Computed values

Task: estimate the rev-vdW-DF2 result for a single Ir-for-Ti substitution 1.8 Å under the terminating Si plane of C54 TiSi2(111) (axes a < b < c) (remark: the clean surface is partly reconstructed).
Answer: r(Ir–nearest Ti) 3.00 Å